When a missing W atom in 2H-WSe₂ (2H polytype, at the measured lattice, charge 0, atom: Se with 2 W at 2.45 to 2.55 Å, 2.5 Å from the defect) is calculated with HSE06 ΔSCF on r²SCAN geometries (remark: such values missed their lab check, which had only other elements; the ground state's spin is unsure), the ΔBE(Se 3d) vs. defect-free bulk is -0.97 eV.
When a Se atom (bonded to 3 W at 2.49 to 2.54 Å; 3.1 Å from the defect's centre; 1.7 Å into the monolayer WSe2 from the interface) at a Se vacancy (charge 0; 1.6 Å into the monolayer WSe2 from the interface) in a stack of amorphous HfO₂/monolayer WSe₂ stack is calculated with HSE06 ΔSCF on HSE06+D3(BJ) geometries (remark: atoms' shifts narrowly missed their lab check; one small model of the interface), the core-level Se 3d binding-energy shift (relative to the mean line inside the monolayer WSe2 without the defect) is -0.03 eV.
We ran PBEsol ΔSCF on r²SCAN geometries on a defect pair of interstitial Cl and a substitutional Se impurity in c-Si (charge +1, atom: Se with 6 Si at 2.40 to 2.98 Å and 1 Cl at 2.69 Å, part of the defect) (remark: such values missed their lab check, which had only other elements; one k-point can split like atoms by about 0.3 eV; less sure, as charge may have moved towards the hole) and found that its Se 3d core-level shift with respect to Se_Si in the 0 charge state is 0.06 eV.